Computed values

* a-InGaZnO4 (cooling rate 270 K/ps), O atom (neighbours In at 2.09 Å (which has 3 O), In at 2.09 Å (6 O), In at 2.12 Å (6 O); 2.88 Å from the defect) at an O vacancy holding one H (charge 0; as H on metal; the missing O was bonded to 1 In, 1 Ga and 2 Zn; nearest metals Ga at 1.9 Å, Zn at 2.4 Å, Zn at 2.5 Å, In at 2.9 Å and Ga at 3.4 Å): r²SCAN (remark: not checked against measurements; a learned potential made the glass; this form is never the stable one in HSE06) ¹⁷O isotropic hfcc -49.2 MHz, principal ¹⁷O hyperfine coupling constant of smallest magnitude -38.3 MHz, intermediate-magnitude principal value of the ¹⁷O hyperfine tensor -38.9 MHz, largest-magnitude principal value of the ¹⁷O hyperfine tensor -70.3 MHz